[ωB97X-D3(BJ)] gas-phase adduct of RuCl₂(CO)₃ with N₂H₄ preceding protonolysis to Ru(NH₂NH)Cl(CO)₃ and HCl, multiplicity = 1: Ru-Cl internuclear distance for the bond broken in going from reactants to products = 2.39 Å, Mayer bond order (MBO) of the Ru–Cl bond cleaved during the reaction = 0.82, H-N internuclear distance for the bond broken in going from reactants to products = 1.02 Å, Mayer bond order (MBO) of the H–N bond cleaved during the reaction = 0.97, Ru–N distance (bond formed in the reaction) = 2.15 Å, Mayer bond order (MBO) of the Ru–N bond created during the reaction = 0.51
[rev-vdW-DF2] reaction SiI* + H* → HI* + Si* on Si-terminated TaSi2(10-12) precovered with 7.9 Si per nm², surface cell area 1.53 nm²: silicon-iodine distance in the activated complex (bond being broken) = 3.74 Å, I-H bond length in the transition state (forming bond) = 2.00 Å, ν‡ (magnitude of the imaginary frequency, fixed slab) = 256 cm⁻¹, net Bader charge of the adsorbate at the transition state = -0.12 e, ZPVE correction to the forward barrier height = -0.12 eV
[r²SCAN+rVV10] bilayer of GaSe-type In2SSe (S-In-In-Se from the bottom) in AbbA CaaC stacking, stacking notation starts at the bottom, capitals mark anions (remark: not checked against measurements): total energy relative to the AbbA BccB-stacked bilayer = 1.19 meV per unit cell, dipole potential step (upper vacuum relative to lower vacuum) = 301.6 mV, 2D electron density lost by the bottom layer to the top layer = 0.84 ×10¹² cm⁻²
[LAK on r²SCAN geometries] amorphous mixed oxide of indium, gallium and zinc in the atomic proportions 3:2:1, O atom (bonded to 3 In and 1 Ga; 3.17 Å from the defect) at interstitial H (charge -1; as H on metal; nearest metals Zn at 1.6 Å, In at 1.9 Å, In at 2.8 Å, Ga at 3.1 Å and In at 3.4 Å) (remark: such values missed their lab check; a learned potential made the glass; usually not the lowest form at this charge; includes a lasting rearrangement of the glass): ¹⁷O quadrupolar coupling constant C_Q = -2.55 MHz
[r²SCAN ΔSCF on r²SCAN+rVV10 geometries] hydroxylated wurtzite ZnO(0001), with 5.6 bridging OH per nm², Cl atom (in ClH2Si; bonded to Si) of reacted SiH2Cl2 (split into ClH2Si (on O) and Cl (on Zn)), coverage 0.92 per nm² (remark: its lab check passed, but had no case like this; the slab has an unscreened polarization field; the slab's own field lowers the top's lines by roughly 0.2 eV against the substrate's; other products may be lower): Cl 2p3/2 BE (vs. E_vac of the adsorbate-free surface, one-point calibration to experiment) = 203.16 eV
[DFT (r2SCAN)] In on W's site in amorphous W2C, mean over sites (remark: not checked against measurements; a learned potential made the glass): E_sub with μ_In and μ_W set to the bulk elements = 1.76 eV
[ωB97M-V//ωB97X-D3(BJ)] the gas-phase oxidative addition IrCl(CO)3 + CH3CH2I → Ir(C2H5)ClI(CO)3 (remark: this method missed its lab check on transition metals' reaction enthalpies): reaction enthalpy ΔHr (298 K) = -52.7 kJ mol⁻¹, free enthalpy of reaction ΔrG at 100 °C and 1 bar = 15.4 kJ mol⁻¹, free enthalpy of reaction ΔrG at 200 °C and 1 bar = 34.1 kJ mol⁻¹, free enthalpy of reaction ΔrG at 300 °C and 1 bar = 52.6 kJ mol⁻¹, free enthalpy of reaction ΔrG at 400 °C and 1 bar = 70.9 kJ mol⁻¹
[hybrid DFT (HSE06)] anatase TiO₂ [I4₁/amd], Ni_Ti center, charge -1, spin 1/2, about D2d symmetry, nucleus: Ti with 6 O at 1.85 to 1.99 Å, 3.75 Å from the atom with the most spin, mean of 4 alike (remark: not checked against measurements): ⁴⁷Ti quadrupolar coupling constant = -13.9 MHz, η = 0.30
[transition-state theory on RPBE//r²SCAN+rVV10] hydroxylated monoclinic ZrO₂(-111), with 4.5 bridging OH per nm², reaction O-H* + O-Zr(NEt2)3* → (O)2Zr(NEt2)2* + HNEt2 (later ligand exchange; following O-H* + Zr(NEt2)4 → O-Zr(NEt2)3* + HNEt2; the grafted Zr is bonded to two O of the surface), 1.33 nm² supercell (remark: r2SCAN+rVV10 missed its lab check on barriers): barrier-crossing rate constant at 100 °C expressed as log10(k/s⁻¹) = 5.2, barrier-crossing rate constant at 200 °C expressed as log10(k/s⁻¹) = 6.8, barrier-crossing rate constant at 300 °C expressed as log10(k/s⁻¹) = 7.8, barrier-crossing rate constant at 400 °C expressed as log10(k/s⁻¹) = 8.6
[r²SCAN molecular dynamics] initially bare Cu(111), then modified (added O: 9.1 per nm²), recoil ejection of CuO from the surface, kick along the outward normal to the group CuO as a whole with ligands that it shared with its neighbours, which has 6 Cu-Cu, 1 Cu-O and 2 O-Cu bonds to the surface and whose Cu lies 0.75 Å below the highest atom, 0.66 nm² cell at 0 K, one trajectory after a recoil of 11.09 eV (remark: may be off, as the trajectory didn't conserve energy well): net restoring force F acting on the recoiling CuO at 10.03 fs = 3.70 eV/Å, net restoring force F acting on the recoiling CuO at 21.1 fs = 3.72 eV/Å, net restoring force F acting on the recoiling CuO at 32.97 fs = 3.41 eV/Å, net restoring force F acting on the recoiling CuO at 48.4 fs = 3.05 eV/Å, net restoring force F acting on the recoiling CuO at 63.94 fs = 2.45 eV/Å, net restoring force F acting on the recoiling CuO at 81.58 fs = 1.49 eV/Å
[hybrid DFT (HSE06)] α-quartz SiO2 [P3221], S on O's site (remark: the carriers may be the host's own; a charge may not be stable; the host's gap may be too narrow): (2+/+) CTL above the VBM = 0.69 eV, (2+/+) CTL below the CBM = 7.13 eV
[DFT-PBEsol] Th transport along the Σ9 (221) symmetric [1-10]-tilt grain boundary in face-centered cubic Ir (remark: the same calculation in r2SCAN missed its lab check): activation enthalpy of diffusion in the [1-10] direction, including any defect formation enthalpy = 3.45 eV, activation enthalpy of diffusion in the [11-4] direction, including any defect formation enthalpy = 4.62 eV, activation energy difference relative to bulk diffusion, along the easiest direction = 0.07 eV, ΔQ + E_seg for the direction of lowest activation energy, with ΔQ = Qgb − Q_bulk = -3.20 eV
[PBEsol + Landauer transport] Mn on the Si site at the (011) twin boundary in MnP-type NiSi, solute concentration per unit boundary area: 1.51 nm⁻² (remark: the same calculation in r2SCAN missed its lab check on pure metals' clean boundaries; the solute hardly binds there; the solute's site lies off the boundary plane; what a magnetic solute adds depends strongly on the functional; may not be converged): spin-up areal resistance = 4.43 fΩ m², RA_↓ = 4.24 fΩ m²
[optB88-vdW//rev-vdW-DF2] Si₂Cl₆(ad) → SiCl₂SiCl₃(ad) + Cl(ad) on Co/Si-terminated CoSi(100) precovered with 20.5 × 10¹⁴ Co atoms/cm², surface cell area 1.17 nm² (remark: the same calculation in rev-vdW-DF2 missed its lab check on clean surfaces' barriers; it may split as it lands; further bonds break past the saddle): transition-state energy relative to the adsorbed reactant = 0.16 eV
[rev-vdW-DF2] AlH3(N(CH3)3) adsorbed on Rh(111) precovered with 11.9 Al per nm², 1.01 nm² cell (remark: this method missed its lab check on clean surfaces; it may split as it lands; the search may have missed a lower arrangement of the layer): ΔΔE_ads vs. clean surface (positive = weaker binding) = 2.30 eV
[LAK on r²SCAN geometries] amorphous In-Ga-Zn oxide (In:Ga:Zn = 10:1:1), In atom (neighbours O at 2.08, 2.12, 2.13 and 2.25 Å; H at 1.76 Å; nearest metal In at 3.14 Å; 1.76 Å from the defect) at an O vacancy holding one H (charge +1; as H on metal; the missing O was bonded to 2 In and 1 Ga; nearest metals In at 1.8 Å, In at 2.2 Å, Ga at 2.8 Å, In at 3.2 Å and In at 3.6 Å) (remark: such values missed their lab check, which had only other elements; a learned potential made the glass): nuclear quadrupole interaction constant C_Q(¹¹⁵In) = -276 MHz, quadrupole asymmetry parameter η = 0.63
[HSE06 on r²SCAN geometries] amorphous mixed oxide of indium, gallium and zinc in the atomic proportions 1:3:6, O atom (bonded to 2 Ga and 1 Zn; 3.81 Å from the defect) at interstitial H (charge +1; as a hydroxyl; nearest metals Ga at 2.4 Å, Zn at 2.6 Å, Zn at 2.6 Å, Ga at 2.8 Å and Zn at 3.1 Å) (remark: such values missed their lab check; a learned potential made the glass): ¹⁷O quadrupolar coupling constant C_Q = 4.38 MHz
[DFT (r2SCAN)] MgAl2O4 [Fd-3m], spinel structure: lattice constant a = 8.077 Å; vs experimental value: a = 8.083 Å (face-centred cubic)
[DFT-PBEsol] β-Si₃N₄(0001) with surface densities of 6.0 nm⁻² for NH₂ and 6.0 nm⁻² for NH, band of the antisymmetric N-C stretch of CH3 bonded to N (2 modes per cell) at the reacting site after the step N-H* + Hf(NMe2)4 → N-Hf(NMe2)3* + HNMe2, cell area 1.5 nm² (remark: not checked against measurements; the product may have lower forms; rough, from few k-points): total in-plane IR intensity per cell (both components added) = 77 km/mol
[DFT (r2SCAN)] monolayer α-In₂Se₃-type Ga₂Se₂Te whose planes run Se, Ga, Te, Ga, Se from the bottom, in a form with one fourfold metal, as in the polar form, but sheared, on its own relaxed lattice (remark: not checked against measurements; rough, as the gap is nearly or fully closed; the gap closes away from the polar form, so it's sensitive to the k-mesh; the polar form is unstable): relative energy (polar phase set to zero) = -10.09 meV per 5-atom cell
[HISS] monoclinic HfO₂, Oᵢ–Hᵢ pair, spin magnetic moments of 1 and 0 μB in charge states -2 and -3, respectively, metastable in charge state -2 (remark: one charge is never the lowest (negative U); the pair isn't bound at some charges; the host also self-traps holes; such values missed their lab check): emission FWHM at 0 K for hole capture in charge state -3 = 0.59 eV
[r²SCAN on r²SCAN+rVV10 geometries] Cr-for-Hf substitution at the (010)-plane 180° ferroelectric domain wall in o-phase (Pca2_1) Hf₀.₅Zr₀.₅O₂, wall: locally Pbca with tetragonal pattern reversed and polar layers in register, cation order: alternating planes along c, charge: -1, defect position: (0, 0, 0) in nonpolar parent cell, wall area per defect: 53 Å², wall motion: O crosses cation plane (remark: not checked against measurements; uncorrected for its images' field, which can attract the wall): energy barrier for the domain wall to step through the defect in the easier direction = 0.763 eV, activation energy of the single wall step that crosses the defect, taken in the harder direction = 0.911 eV, largest overall uphill energy for the domain wall to get past the defect, easier of the two directions = 0.930 eV, overall energy barrier for the domain wall to pass the defect, harder direction = 0.943 eV
[hybrid DFT (HSE06)] 4H-SiC [P6₃mc], O_C–Ga_Si pair, 4H polytype, charge 0, spin 1/2, on the hexagonal site of Si and the quasi-cubic site of C, about C1 symmetry, nucleus: C with 4 Si at 1.88 to 1.89 Å, 4.6 Å from the atom with the most spin: smallest-magnitude principal component of the carbon-13 HFC tensor = 27.5 MHz, intermediate-magnitude principal value of the ¹³C hyperfine tensor = 27.6 MHz, largest-magnitude principal component of the carbon-13 HFC tensor = 30.8 MHz, core polarisation term of the ¹³C isotropic HFCC = -0.50 MHz
[DFT (r2SCAN)] o-HfO₂ (Pca21) with 12.5 cation % Y filled layer by layer into adjacent cation planes stacked along [001] and compensating vacancies at 3.12% of the O positions, unclamped Hf₂₈Y₄O₆₂ supercell, homogeneous polarization inversion that interconverts the polar and nonpolar layers (remark: not checked against measurements; a more distorted form of the stress-free polar phase is lower): ΔEsw (switching barrier) = 34.8 meV per formula unit, energy difference between the reversed and initial states at fixed dopant positions = 18.1 meV per formula unit, switched charge density along c divided by two (Ps) = 41.6 μC/cm²